Q: What does DFT-LDA give for a neutral Sb-on-Bi antisite in BiSbS3 in C2 (30-atom cell)?
A: The calculated largest Eg near the Fermi energy is 0.831 eV and the calculated energy gap between occupied and unoccupied states is 0.831 eV.

Task: estimate the WC result for TiO in P-62m.
Answer: average DOS within approximately ±0.4 eV of the Fermi level 0.203 states/eV per atom

Task: estimate the r2SCAN meta-GGA result for a neutral lithium-on-silicon antisite defect (Li_{Si}) in orthorhombic lithium metasilicate (Li2SiO3) in Cmc21, #36 (36-atom cell).
Answer: average outward displacement of the defect's nearest neighbors 0.143 Å and maximum displacement of a host atom from its unrelaxed position 0.398 Å

Task: estimate the DFT (PBE) result for the (110) surface of cubic niobium monocarbide (NbC) in F-43m, #216 (13.7 Å film).
Answer: average DOS within approximately ±0.2 eV of the Fermi level 0.465 states/eV per atom